{"compound": "wurtzite InP", "space_group": "P63mc", "system": "(10-10) surface, 7.1 Å film", "lab value": "InP (F-43m): ionisation energy = 5.7 eV (photoemission threshold)", "method": "HSE06@PBE", "VBM depth below vacuum [eV]": 5.52}